Computed values

formula & space group & method & formation energy [eV/atom] \\
\hline
MgIn$_{2}$P$_{2}$ & R-3m, No. 166 & r²SCAN & -0.40 \\
Zr$_{6}$RhSn & Pm-3, No. 200 & SG4 & -0.39 \\